Within r2SCAN, Ca₃Au₂AgTl₃ (space group P6̄2m) (remark: doubtful) is found to have an electronic density of states near the Fermi level (within about 0.2 eV) of 0.517 states/eV per atom.
Sr₂Pd₂TeSeO₁₂ (space group C2) was studied in MACE-MPA-0 (machine-learned potential) (remark: without LO-TO splitting), where its maximum zone-center phonon frequency (no LO-TO splitting) equals 627 cm⁻¹.
Ti3ZrO8 (space group P-42m) was studied in HSE06, where its calculated Eg (direct) equals 4.164 eV.
Within PBEsol, TaTi₇N₄ (space group P3m1) is found to have a ΔHf of -1.4 eV atom⁻¹.
LaGe (space group Cmcm) was studied in HSE06, where its transverse wave speed cT in a polycrystalline solid equals 2.645 km s⁻¹ and its Debye temperature from elastic wave velocities equals 291.0 K.
Within r2SCAN+rVV10, V3Al (space group P63/mmc) is found to have a V/N of 14 Å³ per atom.
Cr3Co (space group Pm-3n) was studied in LDA (VWN), where its magnetic moment per atom equals 0.2 μ_B/atom.
Fe₃Pt₂Ni (space group P3m1) was studied in SevenNet-l3i5 (machine-learned potential), where its ΔHf equals 0.0 eV atom⁻¹.